Computed values

According to DFT-LDA, the Hf2NiAsP(10-10) surface in P63/mmc, No. 194 (d_slab = 9.8 Å) has a D(E) averaged from about 0.2 eV below to about 0.2 eV above E_F of 0.441 states/eV per atom.
At the DFT (PBEsol) level, a (10-10) slab of Ta5Mo intermetallic in P-3m1, No. 164 (d_slab = 15.9 Å) shows a D(E) averaged from about 0.2 eV below to about 0.2 eV above E_F of 1.175 states/eV per atom.
At the HSE06 hybrid DFT level, SrNiAl2 intermetallic in R-3m, No. 166 shows a D(E) averaged from about 0.2 eV below to about 0.2 eV above E_F of 0.598 states/eV per atom and a Fermi velocity averaged over the Fermi surface of 5.003 10⁵ m/s.
According to r2SCAN+rVV10, the (001) surface of CrRu3 in Pmmn (9.2 Å film) has a D(E) averaged from about 0.2 eV below to about 0.2 eV above E_F of 0.931 states/eV per atom.
At the DFT-LDA level, a (001) slab of TaRh2 intermetallic in I41/amd, No. 141 (d_slab = 12.0 Å) shows a D(E) averaged from about 0.2 eV below to about 0.2 eV above E_F of 0.590 states/eV per atom.
According to r2SCAN meta-GGA, a (101) slab of VSn2 intermetallic in I4/mcm, No. 140 (d_slab = 4.1 Å) has a D(E) averaged from about 0.2 eV below to about 0.2 eV above E_F of 0.568 states/eV per atom.
At the TM level, the elemental silver(311) surface (d_slab = 8.6 Å) shows a D(E) averaged from about 0.2 eV below to about 0.2 eV above E_F of 0.323 states/eV per atom.
At the r2SCAN+SOC level, a (110) slab of ZrNb2Mo intermetallic in P4/mmm, No. 123 (d_slab = 4.6 Å) shows a D(E) averaged from about 0.2 eV below to about 0.2 eV above E_F of 1.311 states/eV per atom.
At the r2SCAN meta-GGA level, a (111) slab of niobium ruthenium boride (Nb2Ru6B) in Fm-3m, No. 225 (d_slab = 9.1 Å) shows a D(E) averaged from about 0.2 eV below to about 0.2 eV above E_F of 1.007 states/eV per atom.
At the r2SCAN meta-GGA level, a (11-20) slab of strontium nickel germanide (Sr2NiGe) in R3m, No. 160 (d_slab = 6.3 Å) shows a D(E) averaged from about 0.2 eV below to about 0.2 eV above E_F of 0.890 states/eV per atom.
At the MS-B86bl level, Y3AgZn2 intermetallic in P4/mmm, No. 123 shows a D(E) averaged from about 0.2 eV below to about 0.2 eV above E_F of 0.826 states/eV per atom.
According to HSE06 hybrid DFT, a (001) slab of Ta8Au intermetallic in I4/mmm, No. 139 (d_slab = 6.8 Å) has a D(E) averaged from about 0.2 eV below to about 0.2 eV above E_F of 0.672 states/eV per atom.
According to r2SCAN+D3(BJ)-ATM, a (110) slab of HfZr2Ag intermetallic in P4/mmm, No. 123 (d_slab = 6.7 Å) has a D(E) averaged from about 0.2 eV below to about 0.2 eV above E_F of 1.374 states/eV per atom.
At the DFT-LDA level, the cobalt metal(0001) surface in P6/mmm, No. 191 (d_slab = 10.4 Å) shows a D(E) averaged from about 0.2 eV below to about 0.2 eV above E_F of 0.975 states/eV per atom, a spin polarisation near the Fermi level of -58.20 % and a maximum site-projected spin moment of 1.889 μ_B.
According to HSE06 hybrid DFT, a (110) slab of Mg3Pd2In intermetallic in P4/mmm, No. 123 (d_slab = 6.6 Å) has a D(E) averaged from about 0.2 eV below to about 0.2 eV above E_F of 0.250 states/eV per atom.
At the HISS level, Ba2Pt2In intermetallic in C2/c, No. 15 shows a D(E) averaged from about 0.2 eV below to about 0.2 eV above E_F of 0.271 states/eV per atom.
At the HSE06 hybrid DFT level, a (11-20) slab of Fe2PtNi intermetallic in R-3m, No. 166 (d_slab = 5.2 Å) shows a D(E) averaged from about 0.2 eV below to about 0.2 eV above E_F of 0.326 states/eV per atom, a spin polarisation near the Fermi level of 1.53 % and a maximum site-projected spin moment of 3.380 μ_B.
At the DFT (PBEsol) level, a (110) slab of indium selenide (In3Se4) in C2/m, No. 12 (d_slab = 11.4 Å) shows a D(E) averaged from about 0.2 eV below to about 0.2 eV above E_F of 0.238 states/eV per atom.
According to DFT (PBEsol), a (101) slab of Ti3WNi2 intermetallic in P4/mmm, No. 123 (d_slab = 11.7 Å) has a D(E) averaged from about 0.2 eV below to about 0.2 eV above E_F of 1.228 states/eV per atom.
At the DFT (PBEsol) level, a (100) slab of lanthanum nickel phosphide (La2Ni4P3) in I-4m2, No. 119 (d_slab = 5.9 Å) shows a D(E) averaged from about 0.2 eV below to about 0.2 eV above E_F of 0.673 states/eV per atom.
According to r2SCAN meta-GGA, Ti5Co4Al in P4/mmm (remark: doubtful: it relaxed to a cell whose proportions differ from the given one's by over 8%) has a D(E) averaged from about 0.2 eV below to about 0.2 eV above E_F of 0.537 states/eV per atom, a spin polarisation near the Fermi level of 62.03 %, a modulus of rigidity (Hill average) of 80.45 GPa, a Hill Young's modulus E_H of 204.6 GPa, a C11 of 244.5 GPa and a C12 of 92.52 GPa.
According to DFT (PBEsol), CoCu8 intermetallic in I4/mmm, No. 139 has a D(E) averaged from about 0.2 eV below to about 0.2 eV above E_F of 0.712 states/eV per atom, a spin polarisation near the Fermi level of -55.00 %, a modulus of rigidity (Hill average) of 61.33 GPa, a Hill Young's modulus E_H of 164.5 GPa, a C11 of 280.7 GPa and a C12 of 84.65 GPa.
According to AM05, a (010) slab of Co2PtNi4 intermetallic in Imm2, No. 44 (d_slab = 8.7 Å) has a D(E) averaged from about 0.2 eV below to about 0.2 eV above E_F of 1.375 states/eV per atom, a spin polarisation near the Fermi level of -71.98 % and a maximum site-projected spin moment of 1.915 μ_B.
At the HSE06 hybrid DFT level, the (111) surface of Ti2Rh6B in Fm-3m (18.0 Å film) shows a D(E) averaged from about 0.2 eV below to about 0.2 eV above E_F of 0.561 states/eV per atom.
At the DFT (PBEsol) level, hafnium gold zinc nitride (Hf4AuZnN2) in P-6m2, No. 187 shows a D(E) averaged from about 0.2 eV below to about 0.2 eV above E_F of 0.472 states/eV per atom, a modulus of rigidity (Hill average) of 81.49 GPa, a Hill Young's modulus E_H of 210.7 GPa, a C11 of 294.9 GPa, a C12 of 104.2 GPa and a C13 of 110.5 GPa.
According to DFT (PBEsol), the (110) surface of Pd4AuZn5 in P4/mmm (4.1 Å film) has a D(E) averaged from about 0.2 eV below to about 0.2 eV above E_F of 0.408 states/eV per atom.
At the DFT (PBEsol) level, a (010) slab of iron hafnium silicide (Fe2HfSi2) in Pbcm, No. 57 (d_slab = 3.5 Å) shows a D(E) averaged from about 0.2 eV below to about 0.2 eV above E_F of 0.743 states/eV per atom, a spin polarisation near the Fermi level of -21.95 % and a maximum site-projected spin moment of 1.417 μ_B.
At the DFT (PBEsol) level, the Hf2ZrC2N(11-20) surface in P-3m1, No. 164 (d_slab = 9.8 Å) shows a D(E) averaged from about 0.2 eV below to about 0.2 eV above E_F of 0.324 states/eV per atom.
At the HSE12 level, a (110) slab of Sc5Ag4Al intermetallic in P4/mmm, No. 123 (d_slab = 7.2 Å) shows a D(E) averaged from about 0.2 eV below to about 0.2 eV above E_F of 0.625 states/eV per atom.
At the r2SCAN meta-GGA level, the (110) surface of ScHfCoZn in P4mm (4.5 Å film) shows a D(E) averaged from about 0.2 eV below to about 0.2 eV above E_F of 0.606 states/eV per atom and a maximum site-projected spin moment of 1.158 μ_B.
At the r2SCAN+rVV10 level, the (10-11) surface of Ta6Ni7 in R-3m (8.2 Å film) shows a D(E) averaged from about 0.2 eV below to about 0.2 eV above E_F of 0.995 states/eV per atom.
According to DFT (PBEsol), WRh in P4/mmm has a D(E) averaged from about 0.2 eV below to about 0.2 eV above E_F of 0.485 states/eV per atom and a Fermi velocity averaged over the Fermi surface of 7.307 10⁵ m/s.